Zr6GaAl (P-6m2), neutral Zr vacancy (site 1 of 2), 24-atom cell by LDA -> DOS within ~0.4 eV of EF 0.997 states/eV per atom
CaSc4Se5 (C2/m), neutral Se vacancy (next to 6 Sc), 30-atom cell by HSE06 -> DOS within ~0.4 eV of EF 0.430 states/eV per atom
Sc3Zn4Si2 (P-62m) by r2SCAN -> DOS within ~0.4 eV of EF 0.332 states/eV per atom, Voigt–Reuss–Hill shear modulus 78.19 GPa, Young's modulus E in the Hill approximation 186.9 GPa, stiffness matrix element C11 192.3 GPa, stiffness matrix element C12 46.45 GPa, stiffness matrix element C13 64.12 GPa
NbPd9Al2 intermetallic (#123), neutral Al monovacancy (V_Al), 48 atoms per supercell by PBEsol -> DOS within ~0.4 eV of EF 0.594 states/eV per atom
ErFe2Si2 (erbium iron silicide) (#139) by r2SCAN -> magnetic moment per atom 0.91 μB/atom
CuAlF6 (copper aluminum fluoride) (#148) by r2SCAN -> cell parameter a 4.785 Å, unit-cell parameter c 12.80 Å
Cu5Al2Si (copper aluminum silicide) (#139) by TASK -> DOS within ~0.2 eV of EF 0.257 states/eV per atom
LaSnSe (lanthanum tin selenide) (#129) by r2SCAN -> DOS within ~0.2 eV of EF 0.444 states/eV per atom
Cd4ZnS4Se (R3m) by Stillinger-Weber (force field) (remark: without LO-TO splitting) -> highest-frequency Γ mode without LO–TO splitting 423 cm^-1
AsGaIn7P7 (#6) by PBEsol -> calculated largest energy gap near the Fermi level 0.463 eV, calculated energy gap between occupied and unoccupied states 0.463 eV
Ga5Ge (Cmmm), (010) surface, 6.0 Å film by HSE06 -> work function 4.53 eV
TiRu3Al2 intermetallic (#65), (010) surface, slab thickness = 12.7 Å by LDA -> DOS within ~0.2 eV of EF 0.805 states/eV per atom
Nb2Ir2In intermetallic (#127) by HSE06 -> DOS within ~0.2 eV of EF 0.412 states/eV per atom
In5Al intermetallic (#65), neutral In monovacancy (V_In) (site 1 of 3), 36 atoms per supercell by r²SCAN+SOC -> DOS within ~0.4 eV of EF 0.445 states/eV per atom
PtZn7 intermetallic (#225) by OFR2 -> formation energy -0.15 eV atom⁻¹
barium iridate (BaIrO3) (#15), Ca atom occupying a Ba lattice site (Ca_Ba) (10-fold site), 1 of 6 replaced by HSE06 (remark: doubtful: it includes the strain energy of another functional's geometry) -> substitution energy E_sub 0.26 eV
ScCoC2 (P4/nmm), (100) surface, 8.3 Å film by PBEsol -> work function 3.96 eV
Co2Ni3Cu2 intermetallic (#107), (100) surface, slab thickness = 4.9 Å by PBEsol -> γ_surf 2.41 J/m²
Fe5Co3B4 (iron cobalt boride) (#8), Ni atom occupying a Fe lattice site (Ni_Fe) (site 4 of 5), 1 of 15 replaced by r2SCAN -> cell parameter a 7.132 Å, lattice parameter b 4.181 Å, unit-cell parameter c 7.163 Å, average distance from the dopant site to its 15 nearest neighbors 2.481 Å, atomic volume change ΔΩ/Ω0 -0.247 %
MgSc2SnO6 (magnesium scandium tin oxide) (#164), (10-10) surface, slab thickness = 8.7 Å by PBEsol -> ionisation energy 5.38 eV
TlAsS2 (P-1), sheet, 1 layer by LDA -> effective mass of electrons 0.61 m_0
CsRbTl2I4 (cesium rubidium thallium iodide) (#10), In atom occupying a Tl lattice site (In_Tl) (site 1 of 2), 1 of 8 replaced by HSE06 -> cell parameter a 9.029 Å, lattice parameter b 5.208 Å, unit-cell parameter c 9.035 Å, average distance from the dopant site to its 6 nearest neighbors 3.618 Å, atomic volume change ΔΩ/Ω0 -0.120 %
BaSb3 (C2/m), Ge substituting for Sb (3-fold site), 1 in 24 by LDA (remark: doubtful: it includes the strain energy of another functional's geometry) -> substitution energy E_sub 0.13 eV
wurtzite CdTe (P63mc), Ge substituting for Te, 25% Ge by r2SCAN -> cell parameter a 4.498 Å, unit-cell parameter c 7.717 Å, atomic volume change ΔΩ/Ω0 -4.171 %